Calculated properties

Task: estimate the r²SCAN result for tetragonal Y2BiO2 [I4/mmm, #139].
Answer: volume 20.2 Å³/atom

Task: estimate the GFN1-xTB (tight binding) result for Pb7ZnTe8 [Pmmm].
Answer: volume 29.6 Å³/atom